Computed values

formula; space group; case; method; remark; result
Zn2Co3IrS8; P4332; -; DFT-r2SCAN; -; heat of formation -0.65 eV/atom
Ge3N4; P-43m, #215; -; DD-r2SCANH with spin-orbit coupling; -; calculated bandgap 3.67 eV
Be9BO9N; Cm; (31-6) surface; DFT-r2SCAN; -; E_surf 1.64 J/m^2
Mn7S8Sc; Fm-3m, #225; -; DFT-r2SCAN; the magnetic order is undecided; net spin moment 0.00 μB per atom